{"formula": "MoN", "sg": "P63/mmc", "case": "+1.6% biaxial strain in the (0001) plane, other dimensions held", "xc": "PBEsol", "DOS near E_F (about ±0.2 eV) [states/eV per atom]": 0.399, "strain-induced change in total energy [meV/atom]": 13.04, "average of the two in-plane principal stresses (tension taken as positive) [GPa]": 12.79}
{"formula": "SnWSeTe3", "sg": "P3m1", "case": "at 1 GPa", "xc": "r2SCAN", "DOS near E_F (about ±0.2 eV) [states/eV per atom]": 0.380}
{"formula": "Nb2S3Se", "sg": "P3m1", "xc": "rev-vdW-DF2", "DOS near E_F (about ±0.2 eV) [states/eV per atom]": 0.902}
{"formula": "Pt2SnSi", "sg": "Pmn21", "case": "-1% biaxial strain in the (001) plane", "xc": "r2SCAN", "DOS near E_F (about ±0.2 eV) [states/eV per atom]": 0.258, "average of the two in-plane principal stresses (tension taken as positive) [GPa]": -2.484}
{"formula": "Au7Zn", "sg": "P2/m", "case": "+1.5% uniaxial strain along [010]", "xc": "TPSS", "DOS near E_F (about ±0.2 eV) [states/eV per atom]": 0.293}
{"formula": "Sc4CdPb", "sg": "P-6m2", "case": "+2% uniaxial strain along [1-100]", "xc": "PBEsol", "DOS near E_F (about ±0.2 eV) [states/eV per atom]": 1.380, "strain-induced change in total energy [meV/atom]": 1.835, "uniaxial stress σ (positive in tension) [GPa]": 1.388}
{"formula": "PtPb2", "sg": "I4/mmm", "xc": "PBE", "DOS near E_F (about ±0.2 eV) [states/eV per atom]": 0.605, "average electron speed at the Fermi level [10⁵ m/s]": 7.503}
{"formula": "B2 WMo", "sg": "Pm-3m", "xc": "AM05", "DOS near E_F (about ±0.2 eV) [states/eV per atom]": 0.531}